RS-DDH gives ordered InP0.8Sb0.2 (#8) a calculated lowest direct bandgap of 0.537 eV.
PBEsol gives Co2FePb (#225) an average volume per atom of 13.6 Å3/atom.